DFT results

## ordered Ge₀.₅Si₀.₅S₂ (#82)
optB88-vdW results
remark: doubtful: it relaxed to a cell whose proportions differ from the given one's by over 8%
E_f: -0.64 eV per atom

## InGa₃Sb₂As₂ (#160)
PET-MAD-S 1.6 (machine-learned potential) results
E_f: -0.31 eV per atom